Simulation summary

crystal; system; theory; remark; binding energy E_b of the hafnium 4f7/2 level with respect to the vacuum level of the surface without adsorbates (calibrated to one measured line) [eV]
hydroxylated monoclinic HfO2 (-111) facet with 2.3 terminal OH and 2.3 μ-OH groups per nm²; "surface Hf atom (bonded to 7 O; 1.5 Å below the adsorbate-free surface's top heavy atom) beside the adsorbed product of the step O-H* + SiMe3(NMe2) → O-SiMe3* + HNMe2, coverage 0.76 × 10¹⁴ cm⁻²"; PBEsol ΔSCF on r2SCAN+rVV10 geometries; "its lab check passed, but had no case like this; its calibration, in a metal, may not carry over; the product may have lower forms; less sure for a transition metal in a compound"; 21.28